When titanium-site rhenium in rutile titanium dioxide in P4_2/mnm, #136 (charge 0, spin 3/2, about D2h symmetry, nucleus: Ti with 6 O at 1.93 to 1.99 Å, 3.58 Å from the atom with the most spin, mean of 4 alike) is calculated with PBEsol on HSE06 geometries (remark: hardly checked against measurements for such a metal; the orbital term is left out, and may be large), the axial ⁴⁷Ti hyperfine coupling b (A∥ = a + 2b) is -0.25 MHz.